DFT results

Task: estimate the DFT-PBEsol result for randomly distributed substitutional C on Ni sites in Ni$_2$Al$_3$ (space group P-3m1) (6.0 per 100 lattice sites, or 15% of the Ni sites) (remark: many defects may have changed form on relaxing; a cell changed shape, which a film might not allow).
Answer: typical C–C nearest-neighbor distance 3.20 angstrom, typical nearest-neighbor distance from C to Ni 3.24 angstrom, typical nearest-neighbor distance from C to Al 2.01 angstrom, typical Ni–Ni nearest-neighbor distance 2.65 angstrom, typical nearest-neighbor distance from Ni to Al 2.38 angstrom and typical Al–Al nearest-neighbor distance 2.69 angstrom

Q: What does DFT-r2SCAN give for tetragonal (P42/nmc) Hf$_{0.25}$Zr$_{0.75}$O$_2$:Y with Y at a cation-site fraction of 6.25% and compensating V_O at an O-site fraction of 1.56% (stress-free, one quasi-random Zr23Hf7Y2O63 cell) (remark: not checked against measurements)?
A: The average high-frequency dielectric constant ε$_∞$ is 4.93.